When Cu3Mn4As4 (1 0 1) in I-42m is calculated with BEEF-vdW, on RPBE's structures, the ΔE_CH3* (BEEF-vdW) is 0.94 eV.
We ran BEEF-vdW, on RPBE's structures on Cu2ScP2 (01-11) in P-3m1 and found that its ΔE_CH3* (BEEF-vdW) is 0.52 eV.